With PET-OMat-S (machine-learned potential), we obtain for a neutral Si vacancy defect (5-fold site) in CaBe2Ge2-type YIr2Si2 (30-site supercell, all Δμ = 0 relative to the elemental phases) a defect formation energy of 3.7 eV.
Calculations on a neutral Zn vacancy defect (14-fold site) in Rh2AgZn3 in Cmmm (24-site supercell, all Δμ = 0 relative to the elemental phases) with r2SCAN yield a defect formation energy of 2.3 eV.